{"formula": "Si", "case": "B_Si-Ni_i complex, charge 0, spin 1/2, about Cs symmetry, nucleus: Ni with 1 B at 2.10 Å and 7 Si at 2.44 to 2.77 Å, part of the defect and with the most spin", "xc": "r2SCAN on HSE06 geometries", "remark": "not checked against measurements; another electronic state than HSE06's", "quadrupole coupling eQVzz/h of ⁶¹Ni [MHz]": 6.91}